Calculated properties

Compound	Space group	System	Method	Remark	Result
2H-AgNiO2	P63/mmc	F_{i}^{0} center, supercell size: 32 atoms	HISS	-	total spin moment per cell 9 μB
MoCoGa	F-43m	W_{Mo} center, 1/8 substitution	r2SCAN+rVV10	-	ΔE_sub 0.23 eV
Cu5Sb	C2/m	-	r²SCAN	-	minimum atomic pair distance r_min 2.487 angstrom
LaScGa2	P4/mmm	-	PBEsol	-	density of states within about 0.4 eV of the Fermi energy 0.624 states/eV per atom; arithmetic mean of the Voigt and Reuss shear moduli 35.58 GPa; Hill Young's modulus E_H 91.37 GPa; elastic constant C11 87.27 GPa; elastic constant C12 64.61 GPa; elastic constant C13 53.93 GPa
Ti3GeN2	P63/mmc	-	r²SCAN	-	density of states within about 0.4 eV of the Fermi energy 0.438 states/eV per atom
Rh2PtCuAl8	C222	Co_{Cu} center, 1/4 substitution	BEEF-vdW	doubtful: the cells may differ in a second way, such as a distortion that only some of them made, so their differences needn't come from the stated change	density of states within about 0.4 eV of the Fermi energy 0.374 states/eV per atom
Rb4HCl2Br	P2/m	v_{Cl}^{0} center (site 2 of 2), supercell size: 32 atoms	HSE06	-	calculated widest DOS gap near the Fermi level E_F 2.834 eV; calculated energy gap between occupied and unoccupied states 0.719 eV; total spin moment per cell 1 μB; largest local magnetic moment (spin contribution) 0.016 μB
WMo5C3	Cm	neutral C vacancy (next to 4 Mo and 2 W), 36-atom cell	PBEsol	-	density of states within about 0.4 eV of the Fermi energy 0.485 states/eV per atom
(11-20)-oriented MnFe3Ni surface	R3m	4.8 Å thick film	HSE12s	doubtful	work function φ 3.68 eV
(10-11)-oriented D019 Ti3Al surface	-	16.8 Å thick film	MS1	doubtful: it includes the strain energy of another functional's geometry	E_surf 2.21 J/m2
PtAg3Zn4	P4/mmm	-	PET-OMat-S (machine-learned potential)	doubtful: it relaxed to a cell whose proportions differ from the given one's by over 8%	compression modulus 99 GPa
MgMn2SnO6	R3	-	AK13	-	largest local magnetic moment (spin contribution) 4.411 μB
(001)-oriented TiNiSi-type TiPtGe surface	-	15.0 Å thick film	HSE06	-	density of states within about 0.2 eV of the Fermi energy 0.251 states/eV per atom
Ag4BiSb	F-43m	Sn_{Bi} center, 1/4 substitution	mBEEF	doubtful: it includes the strain energy of another functional's geometry	ΔE_sub -0.13 eV
ordered Sn0.4Ge0.2Si0.4	C2/m	In_{Ge} center, 1/6 substitution	optB86b-vdW	doubtful: it includes the strain energy of another functional's geometry	ΔE_sub 0.66 eV
(001)-oriented AuAsTe surface	P-1	12.1 Å thick film	PBEsol	-	mean nearest-neighbour (NN) spacing 2.585 angstrom; slab thickness between the outermost nuclei 9.420 angstrom; minimum atomic pair distance r_min 2.533 angstrom